Computed values

Crystal  Case  observed  Method  Result
hexagonal gallium(II) sulfide  two-dimensional crystal, 4 layers thick  GaS (P63/mmc): ionisation energy 6.5 eV  LDA  ionization potential 5.90 eV
PtNiZn2  (110) film, about 9 Å thick ({101} on the underlying tetragonal axes), with Co for the outermost Ni  -  r²SCAN  magnetic moment per atom 0.24 μB per atom